{"compound": "CdHf2O5", "space_group": "Cmcm", "system": "(023) slab", "method": "r2SCAN", "surface energy γ [J/m2]": 1.0}
{"compound": "Pt3GeSe5", "space_group": "Pm", "method": "r2SCAN+rVV10", "mean atomic volume [Å³ per atom]": 20}